Calculated properties

amorphous phase of In-Ga-Zn-O with 1:4:1 cation stoichiometry, Ga atom (bonded to 5 O; to 6 O without the defect; 2.38 Å from the defect) at an O vacancy (charge +2; the missing O was bonded to 3 Ga; nearest metals Ga at 2.4 Å, Ga at 2.8 Å, Ga at 2.9 Å, Ga at 3.2 Å and Ga at 3.3 Å); HSE06 on r2SCAN geometries (remark: such values missed their lab check; a learned potential made the glass; includes a lasting rearrangement of the glass; the sign means little, as η is near 1); C_Q(⁷¹Ga) 21.7 MHz
amorphous phase of In-Ga-Zn-O with 3:2:1 cation stoichiometry, Ga atom (bonded to 4 O at 1.81 to 1.90 Å), quenched, defect-free, sample ID 3; r2SCAN with semicore states (remark: such values missed their lab check; a learned potential made the glass; the sign means little, as η is near 1); C_Q(⁷¹Ga) -14.4 MHz
amorphous In-Ga oxide (In:Ga = 1:5), Ga atom (bonded to 4 O; 3.79 Å from the defect) at an O vacancy (charge +2; the missing O was bonded to 3 Ga; nearest metals Ga at 1.8 Å, Ga at 2.0 Å, Ga at 2.3 Å, Ga at 2.5 Å and Ga at 3.2 Å); LAK on r2SCAN geometries (remark: such values missed their lab check; a learned potential made the glass; includes a lasting rearrangement of the glass); C_Q(⁷¹Ga) 14.8 MHz
amorphous GaZnO_x (Ga/Zn = 5/1), Ga atom (bonded to 4 O; to 5 O without the defect; 2.70 Å from the defect) at an O vacancy (charge +2; the missing O was bonded to 3 Ga; nearest metals Ga at 2.0 Å, Ga at 2.1 Å, Ga at 2.7 Å, Ga at 2.9 Å and Ga at 3.3 Å); LAK on r2SCAN geometries (remark: such values missed their lab check; a learned potential made the glass; includes a lasting rearrangement of the glass; the sign means little, as η is near 1); C_Q(⁷¹Ga) -16.8 MHz
amorphous phase of In-Ga-Zn-O with 1:2:1 cation stoichiometry, Ga atom (bonded to 4 O; 3.84 Å from the defect) at an O vacancy (charge 0; the missing O was bonded to 1 In and 2 Ga; nearest metals Ga at 1.5 Å, Ga at 1.8 Å, In at 2.9 Å, In at 2.9 Å and Zn at 3.2 Å); LAK on r2SCAN geometries (remark: such values missed their lab check; a learned potential made the glass); C_Q(⁷¹Ga) 30.5 MHz
amorphous phase of In-Ga-Zn-O with 2:1:3 cation stoichiometry, Ga atom (bonded to 4 O; 3.83 Å from the defect) at interstitial H (charge +1; as a hydroxyl; nearest metals Zn at 2.3 Å, Ga at 2.5 Å, Ga at 2.6 Å, In at 2.6 Å and In at 2.9 Å); HSE06 on r2SCAN geometries (remark: such values missed their lab check; a learned potential made the glass); C_Q(⁷¹Ga) -23.0 MHz
amorphous GaZnO_x (Ga/Zn = 2/1), Ga atom (bonded to 5 O at 1.87 to 2.16 Å), quenched, defect-free, sample ID 8; r2SCAN with semicore states (remark: such values missed their lab check; a learned potential made the glass); C_Q(⁷¹Ga) -3.2 MHz
amorphous In-Ga oxide (In:Ga = 1:1), Ga atom (neighbours O at 1.81, 1.83, 1.84 and 1.89 Å; nearest metal In at 2.97 Å; 2.3 Å from the defect) at an O vacancy (charge +2; the missing O was bonded to 1 In and 2 Ga; nearest metals Ga at 2.2 Å, Ga at 2.3 Å, In at 2.5 Å, Ga at 2.8 Å and Ga at 3.6 Å); LAK on r2SCAN geometries (remark: such values missed their lab check; a learned potential made the glass); C_Q(⁷¹Ga) -20.9 MHz; EFG asymmetry parameter η 0.80
amorphous phase of In-Ga-Zn-O with 2:3:1 cation stoichiometry, Ga atom (bonded to 5 O at 1.89 to 2.19 Å), quenched, defect-free, sample ID 5; r2SCAN with semicore states (remark: such values missed their lab check; a learned potential made the glass); C_Q(⁷¹Ga) -7.8 MHz
amorphous GaZnO_x (Ga/Zn = 1/5), Ga atom (bonded to 4 O; 3.61 Å from the defect) at an O vacancy holding one H (charge +1; as H on metal; the missing O was bonded to 4 Zn; nearest metals Zn at 1.9 Å, Zn at 2.0 Å, Zn at 2.0 Å, Zn at 2.4 Å and Zn at 3.1 Å); r²SCAN (remark: such values missed their lab check; a learned potential made the glass); C_Q(⁷¹Ga) -13.3 MHz; EFG asymmetry parameter η 0.11
amorphous phase of In-Ga-Zn-O with 1:3:6 cation stoichiometry, Ga atom (bonded to 4 O; to 5 O without the defect; 2.38 Å from the defect) at an O vacancy holding one H (charge +1; as H on metal; the missing O was bonded to 1 In, 1 Ga and 2 Zn; nearest metals Zn at 1.9 Å, Zn at 2.0 Å, Ga at 2.4 Å, In at 2.4 Å and Zn at 2.9 Å); LAK on r2SCAN geometries (remark: such values missed their lab check; a learned potential made the glass); C_Q(⁷¹Ga) 29.6 MHz
amorphous InGaO_x (In/Ga = 1/2), Ga atom (bonded to 5 O; 3.92 Å from the defect) at an O vacancy holding two H (charge 0; as two H on metals; the missing O was bonded to 2 In and 1 Ga; nearest metals Ga at 1.9 Å, Ga at 2.7 Å, In at 2.9 Å, Ga at 3.2 Å and In at 3.3 Å); LAK on r2SCAN geometries (remark: such values missed their lab check; a learned potential made the glass); C_Q(⁷¹Ga) 15.7 MHz
amorphous phase of In-Ga-Zn-O with 3:1:1 cation stoichiometry, Ga atom (with a share of the trapped electrons; neighbours O at 1.88, 1.90 and 1.96 Å; nearest metal In at 2.71 Å; 1.75 Å from the defect) at an O vacancy with one H 2.7 Å away (charge -1; as H on metal; the missing O was bonded to 2 In and 1 Ga; the metals nearest to the vacant site are In at 1.5 Å, Ga at 1.7 Å, In at 2.9 Å, Zn at 3.2 Å and In at 3.3 Å); r²SCAN (remark: such values missed their lab check; a learned potential made the glass; metals trap two of the electrons, and in HSE06 such forms are almost never as stable as charge +1; includes a lasting rearrangement of the glass); C_Q(⁷¹Ga) -10.1 MHz; EFG asymmetry parameter η 0.23
reduced-density amorphous InGaZnO4 (ρ = 5.53 g cm⁻³), Ga atom (bonded to 4 O; 3.16 Å from the defect) at interstitial H (charge +1; as a hydroxyl; nearest metals Zn at 2.4 Å, Ga at 2.7 Å, Zn at 2.8 Å, Ga at 2.8 Å and Zn at 2.9 Å); LAK on r2SCAN geometries (remark: such values missed their lab check; a learned potential made the glass); C_Q(⁷¹Ga) 14.9 MHz
amorphous In-Ga oxide (In:Ga = 2:1), Ga atom (neighbours O at 1.82, 1.86, 1.86 and 1.90 Å; nearest metal Ga at 2.90 Å; 3.57 Å from the defect) at interstitial H (charge +1; as a hydroxyl; nearest metals In at 2.5 Å, Ga at 2.6 Å, In at 2.6 Å, Ga at 2.8 Å and In at 2.8 Å); r²SCAN (remark: such values missed their lab check; a learned potential made the glass); C_Q(⁷¹Ga) 16.7 MHz; EFG asymmetry parameter η 0.85
amorphous GaZnO_x (Ga/Zn = 1/2), Ga atom (bonded to 4 O; 3.89 Å from the defect) at an O vacancy holding one H (charge -1; as H on metal; the missing O was bonded to 1 Ga and 3 Zn; nearest metals Zn at 1.3 Å, Ga at 1.7 Å, Zn at 2.0 Å, Zn at 2.1 Å and Zn at 3.2 Å); r²SCAN (remark: such values missed their lab check; a learned potential made the glass; it may ionize in a larger cell; metals trap two of the electrons, and in HSE06 such forms are almost never as stable as charge +1; the sign means little, as η is near 1); C_Q(⁷¹Ga) -24.9 MHz; EFG asymmetry parameter η 0.99